Calculated properties

HISS predicts that the (101̄0) hexagonal Br₃NiRb surface (P6₃/mmc, #194) (18.8 Å thin film) (remark: not the ground state) has a theoretical band gap of 4.1 eV.
TM gives monoclinic AgAuK₂S₂ (C2/m, #12) a theoretical band gap of 2.1 eV.
r2SCAN+rVV10 gives a sheet of Pb2GeBr6 (P-31m) (2 layers) a theoretical band gap of 2.7 eV.
r2SCAN meta-GGA predicts that the (101) tetragonal Pd₅Rh surface (P4/mmm, #123) (5.3 Å thin film) has a theoretical band gap of 0.0 eV.
DFT (PBEsol) gives the (112̄0) rhombohedral Co₂NiRu surface (R3m, #160) (6.3 Å thin film) a theoretical band gap of 0.0 eV.
r2SCAN meta-GGA predicts that orthorhombic Ni₅Pt₆Zn (Immm, #71) has a theoretical band gap of 0.0 eV.
HISS predicts that the (001) tetragonal TiV surface (P4/nmm, #129) (19.3 Å thin film) has a theoretical band gap of 0.0 eV.
DFT (PBEsol) gives the (110) tetragonal BrIKRb surface (P4/mmm, #123) (3.5 Å thin film) a theoretical band gap of 4.1 eV.
HSE06 hybrid DFT predicts that orthorhombic As₂Au₅Sn (Immm, #71) has a theoretical band gap of 0.0 eV.
HISS predicts that a sheet of InAlS3 (Cmc21) (1 layer) has a theoretical band gap of 3.8 eV.
HISS predicts that Pd4Ni2Ge2Si (Amm2) has a theoretical band gap of 0.0 eV.
r2SCAN meta-GGA gives the (112̄0) trigonal Bi₂HfP₂Ti₃ surface (P3m1, #156) (5.5 Å thin film) a theoretical band gap of 0.0 eV.
HSE06 hybrid DFT gives the (001) tetragonal NiPt surface (I4₁/amd, #141) (3.8 Å thin film) a theoretical band gap of 0.0 eV. In experiments on bulk Pt0.5Ni0.5 (alloy, disordered fcc, Fm-3m), the band gap is 0 eV (a metal, no gap).
HSE06 hybrid DFT predicts that the (112̄0) rhombohedral AsInSeZn surface (R3m, #160) (4.2 Å thin film) has a theoretical band gap of 2.6 eV.
HISS gives the (010) orthorhombic CrF₈Mn₂Sr surface (Cmmm, #65) (11.1 Å thin film) (remark: not the ground state) a theoretical band gap of 4.2 eV.
HSE06 hybrid DFT predicts that trigonal CSnTaZr (P3̄m1, #164) has a theoretical band gap of 0.0 eV.
OFR2 predicts that EuGe2-type BaSi₂ has a theoretical band gap of 0.0 eV. Experimentally, BaSi2 (phase not stated) has a band gap of 1.3 eV (approximate value).
SCAN+rVV10 gives monoclinic SSe₅Sn₆ (C2/m, #12) a theoretical band gap of 0.0 eV.
r2SCAN meta-GGA gives the (111) antifluorite CMg₂ surface (18.8 Å thin film) a theoretical band gap of 1.1 eV.
r2SCAN meta-GGA gives the (001) tetragonal AuTa₈ surface (I4/mmm, #139) (5.1 Å thin film) a theoretical band gap of 0.0 eV.
DFT (PBEsol) gives the (110) surface of IrRh (Pmmn) (11.0 Å film) a theoretical band gap of 0.0 eV.
HSE06 hybrid DFT predicts that the (001) monoclinic KNaSe₂Zn surface (C2/c, #15) (8.1 Å thin film) has a theoretical band gap of 2.8 eV.
HISS+SOC gives GaAlSb2 (I-42d) a theoretical band gap of 1.4 eV.
WC+SOC predicts that ZrCd (P4/nmm) has a theoretical band gap of 0.0 eV.